Computed values

C₄H₁₀Br₂CuN₁₀ (P1̄, #2) was studied in rVV10, where its lowest Γ-point phonon frequency excluding acoustic modes (imaginary reported as negative) equals 54.67 cm-1.

Within PET-OMAD-S (machine-learned potential), CuBSSe (Cc, #9) is found to have a lowest Γ-point phonon frequency excluding acoustic modes (imaginary reported as negative) of 85.64 cm-1.

Within PBEsol, KPtO₆I (P312, #149) is found to have a lowest Γ-point phonon frequency excluding acoustic modes (imaginary reported as negative) of 103.8 cm-1, an average ε∞ of 4.252, a directionally averaged long-wavelength refractive index of 2.062 and a signed birefringence (nε − nω) of -0.672.

Sc₃Co₂Zn (P4/mmm, #123) was studied in PBEsol (remark: not the ground state; doubtful), where its lowest Γ-point phonon frequency excluding acoustic modes (imaginary reported as negative) equals 90.72 cm-1.

Within PET-OMat-S (machine-learned potential), Pb₅SSe₄ (I4/m, #87) is found to have a lowest Γ-point phonon frequency excluding acoustic modes (imaginary reported as negative) of -34.26 cm-1.

YCrPd6 (P4/mmm) was studied in LDA (remark: not the ground state), where its lowest Γ-point phonon frequency excluding acoustic modes (imaginary reported as negative) equals 103.2 cm-1.

Within MACE-MPA-0 (machine-learned potential), WIr₂Co (P4/mmm, #123) is found to have a lowest Γ-point phonon frequency excluding acoustic modes (imaginary reported as negative) of 103.9 cm-1.

Al₄CN₂Se (I4̄2m, #121) was studied in PBEsol, where its lowest Γ-point phonon frequency excluding acoustic modes (imaginary reported as negative) equals 188.1 cm-1.

HfTaGe (P4/nmm, #129) was studied in PET-OMat-S (machine-learned potential), where its lowest Γ-point phonon frequency excluding acoustic modes (imaginary reported as negative) equals 87.39 cm-1.

Within PET-MAD-S 1.6 (machine-learned potential), C₃H₉Br₂IS (C2/c, #15) (at p = 2 GPa) is found to have a lowest Γ-point phonon frequency excluding acoustic modes (imaginary reported as negative) of 23.27 cm-1.

MgHf₅ (P6̄2m, #189) was studied in MACE-MPA-0 (machine-learned potential), where its lowest Γ-point phonon frequency excluding acoustic modes (imaginary reported as negative) equals 64.02 cm-1.

Within r²SCAN, TiNi₂Zn (P4/mmm, #123) is found to have a lowest Γ-point phonon frequency excluding acoustic modes (imaginary reported as negative) of 165.3 cm-1.

Within PET-MAD-S 1.6+D3(BJ) (machine-learned potential), Sb₄SSeTe₄ (Cm, #8) is found to have a lowest Γ-point phonon frequency excluding acoustic modes (imaginary reported as negative) of 35.09 cm-1.

Within r²SCAN, TaCu₃ (P6̄m2, #187) is found to have a lowest Γ-point phonon frequency excluding acoustic modes (imaginary reported as negative) of 70.22 cm-1.

Fe₄PtNi (Cmmm, #65) was studied in PBEsol, where its lowest Γ-point phonon frequency excluding acoustic modes (imaginary reported as negative) equals 113.0 cm-1.

Zr₃Ni₄ (I4/mmm, #139) was studied in EAM (force field) (remark: doubtful: it relaxed to a cell whose proportions differ from the given one's by over 8%), where its lowest Γ-point phonon frequency excluding acoustic modes (imaginary reported as negative) equals 85.62 cm-1.

Fe₆CGe₂ (P6̄2m, #189) was studied in r²SCAN, where its lowest Γ-point phonon frequency excluding acoustic modes (imaginary reported as negative) equals 75.18 cm-1.

Within PBEsol, Ag5Pd3 (P2/m) is found to have a lowest Γ-point phonon frequency excluding acoustic modes (imaginary reported as negative) of 85.22 cm-1.

Within PET-OMat-S (machine-learned potential), La2CoAg (P4/mmm) is found to have a lowest Γ-point phonon frequency excluding acoustic modes (imaginary reported as negative) of 40.21 cm-1.

Within PBEsol, Sc₂FeAl₄Ge₂ (I4/mmm, #139) is found to have a lowest Γ-point phonon frequency excluding acoustic modes (imaginary reported as negative) of 92.04 cm-1.

TaCr₂BC (Pmc2₁, #26) was studied in MACE-MPA-0 (machine-learned potential), where its lowest Γ-point phonon frequency excluding acoustic modes (imaginary reported as negative) equals 32.33 cm-1.

Li2PbSn (F-43m) was studied in r²SCAN, where its lowest Γ-point phonon frequency excluding acoustic modes (imaginary reported as negative) equals 86.29 cm-1.

Na₂SnBrI₃ (I4mm, #107) was studied in PET-OMat-S (machine-learned potential), where its lowest Γ-point phonon frequency excluding acoustic modes (imaginary reported as negative) equals -74.08 cm-1.

V₅Mn₄Cu (P4/mmm, #123) was studied in MACE-MPA-0 (machine-learned potential), where its lowest Γ-point phonon frequency excluding acoustic modes (imaginary reported as negative) equals 66.33 cm-1.

Fe₂CuPdTe₈ (C2/m, #12) was studied in MACE-MPA-0 (machine-learned potential), where its lowest Γ-point phonon frequency excluding acoustic modes (imaginary reported as negative) equals 47.74 cm-1.

Ca2NiCd3Ga4 (P-4m2) was studied in MACE-MPA-0 (machine-learned potential), where its lowest Γ-point phonon frequency excluding acoustic modes (imaginary reported as negative) equals 28.38 cm-1.

Within PET-OMat-S (machine-learned potential), MnFe₆Ni₇ (P4/mmm, #123) is found to have a lowest Γ-point phonon frequency excluding acoustic modes (imaginary reported as negative) of 49.63 cm-1.

FeCuSb₂O₆ (R3, #146) was studied in PET-OMat-S (machine-learned potential), where its lowest Γ-point phonon frequency excluding acoustic modes (imaginary reported as negative) equals 127.2 cm-1.

CBrN (P4/nmm) (at 0.5 GPa) was studied in rVV10, where its lowest Γ-point phonon frequency excluding acoustic modes (imaginary reported as negative) equals 68.39 cm-1.

Within HSE06+D3, monoclinic benzene (C6H6) (P21/c) (at 1.5 GPa) is found to have a lowest Γ-point phonon frequency excluding acoustic modes (imaginary reported as negative) of 59.55 cm-1.

Within MACE-MPA-0 (machine-learned potential), Cu4In3Sn3Sb2 (R3m) is found to have a lowest Γ-point phonon frequency excluding acoustic modes (imaginary reported as negative) of 26.70 cm-1.

Within PET-OMat-S (machine-learned potential), Lu₆TeSSe (Cm, #8) is found to have a lowest Γ-point phonon frequency excluding acoustic modes (imaginary reported as negative) of 41.77 cm-1.